At the DFT-r2SCAN level, LiNbO3 (R3c) (LiNbO3-type structure, in shear on (11-20) along [1-100], other stresses relaxed) shows a Nb-O bond length (most elongated bond of this type) under a shear strain of 15.8% of 2.524 Å, a Nb-O bond length (most elongated bond of this type) under a shear strain of 17.5% of 2.615 Å, a Nb-O bond length (most elongated bond of this type) under a shear strain of 19.2% of 2.745 Å and a Nb-O bond length (most elongated bond of this type) under a shear strain of 21% of 3.017 Å.